Task: estimate the DFT-r2SCAN result for Ge5SSe3Te(11-20) (R3m, #160) (thickness t = 4.0 Å).
Answer: electron affinity 3.9 eV

Task: estimate the DFT-r2SCAN result for SrAgBi(0 1 0) (Pnma, #62) (thickness t = 9.9 Å).
Answer: electron affinity 3.4 eV